DFT results

compound & method & remark & result \\
\hline
Li2Te(110) on top of BaS(100) & r2SCAN+rVV10 with HSE06 band edges & - & VBO (Li2Te − BaS) 1.16 eV; CBO (Li2Te − BaS) 1.02 eV \\
ZnCN2(110) on top of Ag2ZnSiS4(010) & r2SCAN+rVV10 with HSE06 band edges & - & VBO (ZnCN2 − Ag2ZnSiS4) -0.532 eV; CBO (ZnCN2 − Ag2ZnSiS4) 1.41 eV \\
Xe(100) on top of YPtSb(100) & r2SCAN+rVV10 with HSE06 band edges & - & VBO (Xe − YPtSb) -4.81 eV; CBO (Xe − YPtSb) 1.52 eV \\
RuAl2(001) on top of AlF3(0001) & r2SCAN+rVV10 with HSE06 band edges & - & VBO (RuAl2 − AlF3) 7.35 eV; CBO (RuAl2 − AlF3) -2.80 eV \\
Cmce LaOS(201) on P42/mnm TiO2(100) & r2SCAN+rVV10 with HSE06 band edges & - & VBO (LaOS − TiO2) 2.06 eV; CBO (LaOS − TiO2) 1.20 eV \\
I222 Ag2BaSnS4(001) on F-43m ThNiSn(110) & r2SCAN+rVV10 with HSE06 band edges & - & VBO (Ag2BaSnS4 − ThNiSn) -0.321 eV; CBO (Ag2BaSnS4 − ThNiSn) 0.767 eV \\
MgH2(101) on top of Te2O5(100), fit 3 & r2SCAN+rVV10 with HSE06 band edges & - & VBO (MgH2 − Te2O5) 0.868 eV; CBO (MgH2 − Te2O5) 2.41 eV \\
AlInAs2(100) [zincblende (110)] on top of Y3Al5O12(110), fit 2 & r2SCAN+rVV10 with HSE06 band edges & - & VBO (AlInAs2 − Y3Al5O12) 3.00 eV; CBO (AlInAs2 − Y3Al5O12) -1.85 eV \\
SrGa2Te4(010) on top of GaGeTe(0001) & r2SCAN+rVV10 with HSE06 band edges & - & VBO (SrGa2Te4 − GaGeTe) 0.227 eV; CBO (SrGa2Te4 − GaGeTe) 0.270 eV \\
P63mc AlN(10-10) on P42/nmc HfO2(001), fit 4 & r2SCAN+rVV10 with HSE06 band edges & - & VBO (AlN − HfO2) 1.99 eV; CBO (AlN − HfO2) 1.33 eV \\
CaZrO3(001) on top of InGaP2(100) [zincblende (110)] & r2SCAN+rVV10 with HSE06 band edges & - & VBO (CaZrO3 − InGaP2) -2.92 eV; CBO (CaZrO3 − InGaP2) 0.931 eV \\
AlInP2(112) [zincblende (110)] on top of YScO3(100), fit 3 & r2SCAN+rVV10 with HSE06 band edges & - & VBO (AlInP2 − YScO3) 2.74 eV; CBO (AlInP2 − YScO3) -1.37 eV \\
P42/mnm MgSb2O6(001) on Fm-3m BaS(100), fit 2 & r2SCAN+rVV10 with HSE06 band edges & - & VBO (MgSb2O6 − BaS) -0.511 eV; CBO (MgSb2O6 − BaS) -0.303 eV \\
LaGaO3(100) on top of GaAs(110) & r2SCAN+rVV10 with HSE06 band edges & - & VBO (LaGaO3 − GaAs) -4.05 eV; CBO (LaGaO3 − GaAs) 0.153 eV \\
K3AuO(110) on top of MgTe(11-20) & r2SCAN+rVV10 with HSE06 band edges & - & VBO (K3AuO − MgTe) 1.69 eV; CBO (K3AuO − MgTe) -0.0148 eV \\
F-43m GaP(110) on Fd-3m ZnAl2O4(100), fit 2 & r2SCAN+rVV10 with HSE06 band edges & - & VBO (GaP − ZnAl2O4) 2.23 eV; CBO (GaP − ZnAl2O4) -1.60 eV \\
Cmc21 Sr2Nb2O7(010) on F-43m InP(100) & r2SCAN+rVV10 with HSE06 band edges & - & VBO (Sr2Nb2O7 − InP) -3.18 eV; CBO (Sr2Nb2O7 − InP) -0.509 eV \\
P63cm YInO3(11-20) on F-43m BeTe(110) & r2SCAN+rVV10 with HSE06 band edges & - & VBO (YInO3 − BeTe) -2.53 eV; CBO (YInO3 − BeTe) -1.34 eV \\
Cmc21 Gd3GaO6(110) on R-3m RbErS2(0001) & r2SCAN+rVV10 with HSE06 band edges & 4f levels left out & VBO (Gd3GaO6 − RbErS2) -3.06 eV; CBO (Gd3GaO6 − RbErS2) -0.895 eV \\
hexagonal CdSe(10-10) on top of BAsO4(100) & r2SCAN+rVV10 with HSE06 band edges & - & VBO (CdSe − BAsO4) 5.18 eV; CBO (CdSe − BAsO4) -0.104 eV \\
P31c Ge3N4(10-10) on Fd-3m Ge(110) & r2SCAN+rVV10 with HSE06 band edges & - & VBO (Ge3N4 − Ge) -1.38 eV; CBO (Ge3N4 − Ge) 1.77 eV \\
KI(100) on top of La3TaO7(100) & r2SCAN+rVV10 with HSE06 band edges & - & VBO (KI − La3TaO7) 0.100 eV; CBO (KI − La3TaO7) -0.116 eV \\
Cu2CdSnS4(001) on top of Ag2ZnSnS4(001) & r2SCAN+rVV10 with HSE06 band edges & - & VBO (Cu2CdSnS4 − Ag2ZnSnS4) 0.382 eV; CBO (Cu2CdSnS4 − Ag2ZnSnS4) 0.127 eV \\
OsSi(110) on top of PbZrO3(100) & r2SCAN+rVV10 with HSE06 band edges & - & VBO (OsSi − PbZrO3) 1.47 eV; CBO (OsSi − PbZrO3) -1.27 eV \\
BeAl2O4(010) on top of BeO(11-20), fit 2 & r2SCAN+rVV10 with HSE06 band edges & - & VBO (BeAl2O4 − BeO) -0.609 eV; CBO (BeAl2O4 − BeO) -1.80 eV \\
HfPdSn(110) on top of CuGaS2(110) & r2SCAN+rVV10 with HSE06 band edges & - & VBO (HfPdSn − CuGaS2) 0.923 eV; CBO (HfPdSn − CuGaS2) -0.680 eV \\
CuScS2(11-20) on top of CsS(101) & r2SCAN+rVV10 with HSE06 band edges & - & VBO (CuScS2 − CsS) 0.696 eV; CBO (CuScS2 − CsS) -0.159 eV \\
LaOF(100) on top of AlGaAs2(100) [zincblende (110)], fit 4 & r2SCAN+rVV10 with HSE06 band edges & - & VBO (LaOF − AlGaAs2) -2.62 eV; CBO (LaOF − AlGaAs2) 2.03 eV \\
P2/c MgWO4(010) on F-43m CdTe(110) & r2SCAN+rVV10 with HSE06 band edges & - & VBO (MgWO4 − CdTe) -2.50 eV; CBO (MgWO4 − CdTe) 1.02 eV \\
KTbS2(0001) on top of WS2(0001) & r2SCAN+rVV10 with HSE06 band edges & 4f levels left out & VBO (KTbS2 − WS2) 0.896 eV; CBO (KTbS2 − WS2) 2.53 eV \\
Te2SO7(010) on top of SrAgP(10-14), fit 2 & r2SCAN+rVV10 with HSE06 band edges & - & VBO (Te2SO7 − SrAgP) -2.88 eV; CBO (Te2SO7 − SrAgP) 1.00 eV \\
PbS(110) on top of ferroelectric orthorhombic HfO2(110) & r2SCAN+rVV10 with HSE06 band edges & - & VBO (PbS − HfO2) 2.90 eV; CBO (PbS − HfO2) -2.70 eV \\